DFT results

When IrPbLi₂O₆ (R3, #146) is calculated with DFT (r2SCAN), the average electron effective mass is 1.50 m_0.